Computed values

Q: What does PBEsol give for B2 HfNi (Pm-3m, no. 221)?
A: The V/N is 15.5 A^3/atom.